DFT results

Hg1 Ni1 [Pm-3m]; isotropic Eliashberg theory in r²SCAN; r2SCAN-based critical temperature within the isotropic Migdal–Eliashberg formalism 0.0 K
Bi1 Ca2 Cl1 [R-3m]; HSE06 hybrid DFT; theoretical bandgap 0.97 eV